| Formula | Symmetry | Functional | Result |
|---|---|---|---|
| AlCrRhO₆ | P4₂nm | r2SCAN | Al 3p orbital occupancy per atom 0.6; mean energy of the filled aluminum 3p states measured from the Fermi level -4.98 eV; Cr 3d orbital occupancy per atom 3.9; mean energy of the filled chromium 3d states measured from the Fermi level -3.31 eV; Rh 4d orbital occupancy per atom 6.8; mean energy of the filled rhodium 4d states measured from the Fermi level -3.51 eV |
| C₁₂H₂₂B₁₂Cl₁₂N₄ | P-1 | r²SCAN+rVV10 | avg. Bader vol. (C) 9.9 Å^3; avg. Bader vol. (H) 6.4 Å^3; avg. Bader vol. (B) 5.7 Å^3; avg. Bader vol. (N) 10.8 Å^3; avg. Bader vol. (Cl) 31.6 Å^3 |
| Li₂AgGeF₈ | Cmmm | HSE06 | theoretical energy band gap 3.06 eV |
| Zr₆CoAs₂ | P-62m | r2SCAN | imaginary part of the interband dielectric function at 0.5 eV 61; imaginary part of the interband dielectric function at 0.75 eV 41; imaginary part of the interband dielectric function at 1 eV 28; imaginary part of the interband dielectric function at 1.25 eV 35; imaginary part of the interband dielectric function at 1.5 eV 34; imaginary part of the interband dielectric function at 2 eV 20 |